Simulation summary

Al on Pt's site in a stack of amorphous HfO2 between Pt(111) electrodes, electrode plane in contact with the oxide, interface 1, first shell of 1 O + 9 Pt, defect coverage 9.9×10¹³ cm⁻² by LAK (remark: one site in one model; run without spin) → Bader charge on Al 2.35 e